DFT results

FeOs2O6 in P42/mnm by r²SCAN+U => total magnetic moment per atom 0.00 μB per atom
Ag4P2O7 in P1 by DFT (r2SCAN) => total magnetic moment per atom 0.00 μB per atom
MnO2 in Fd-3m by DFT (PBE) => total magnetic moment per atom 0.00 μB per atom
Rb2CuAuCl6 in C2/m by HSEsol => total magnetic moment per atom 0.00 μB per atom
GdFe2Ni3 in P6/mmm by DFT (r2SCAN) => total magnetic moment per atom 0.01 μB per atom
AgAu in R-3m by DFT (r2SCAN) => total magnetic moment per atom 0.00 μB per atom
Li4PdZnGe2 in P-4m2 by DFT (r2SCAN) => total magnetic moment per atom 0.00 μB per atom
Na3PO4 in P-43n by DFT (r2SCAN) => total magnetic moment per atom 0.00 μB per atom
UFe4Al8 in I4/mmm by DFT (r2SCAN) => total magnetic moment per atom 0.16 μB per atom
CsLuF4 in P4/mbm by r²SCAN+rVV10 => total magnetic moment per atom 0.00 μB per atom
CsRbS3 in Cmc21 by r²SCAN+rVV10 => total magnetic moment per atom 0.00 μB per atom
Na4Fe5O10 in P1 by r²SCAN+U (remark: the magnetic order is undecided) => total magnetic moment per atom 0.00 μB per atom
RaSn2As2 in R-3m by rev-vdW-DF2 => total magnetic moment per atom 0.00 μB per atom
NaPdH3 in Pm-3m by DFT (r2SCAN) => total magnetic moment per atom 0.00 μB per atom
LiScZrO4 in Pca21 by DFT (r2SCAN) => total magnetic moment per atom 0.00 μB per atom
MoS2 in Imm2 by DFT (PBE) => total magnetic moment per atom 0.00 μB per atom
Ca2Mo3O8 in P63mc by DFT (r2SCAN) => total magnetic moment per atom 0.00 μB per atom
SrSm2Se4 in I-42d by r²SCAN+rVV10 (remark: 4f moments left out) => total magnetic moment per atom 0.00 μB per atom
TlBaLaCuO5 in Aem2 by DFT (r2SCAN) => total magnetic moment per atom 0.00 μB per atom
Tb2O3 in P6322 by DFT (r2SCAN) (remark: 4f moments left out) => total magnetic moment per atom 0.00 μB per atom
CeThN3 in R-3m by DFT (r2SCAN) => total magnetic moment per atom 0.00 μB per atom
KFe3S6 in I4/mcm by DFT (r2SCAN) => total magnetic moment per atom 0.00 μB per atom
TaW2Re in Pnma by DFT (PBE) => total magnetic moment per atom 0.00 μB per atom
RbCuBr3 in Pm-3m by r²SCAN+rVV10 => total magnetic moment per atom 0.00 μB per atom
LuZn4 in I4/mmm by DFT (r2SCAN) => total magnetic moment per atom 0.00 μB per atom
LiCrO2 in Fd-3m by PBE+U => total magnetic moment per atom 0.00 μB per atom
Ta2VRe3 in P63/mmc by DFT (r2SCAN) => total magnetic moment per atom 0.00 μB per atom
SrZn2P2 in P-3m1 by LAK => total magnetic moment per atom 0.00 μB per atom
As2Te3 in Cc by rev-vdW-DF2 => total magnetic moment per atom 0.00 μB per atom
AuCl in I41/amd by DFT (r2SCAN) => total magnetic moment per atom 0.00 μB per atom
Fe2NiPtN in P4/mmm by DFT (PBE) => total magnetic moment per atom 1.25 μB per atom
Ba2Ir2Pt2B in Imm2 by DFT (r2SCAN) => total magnetic moment per atom 0.00 μB per atom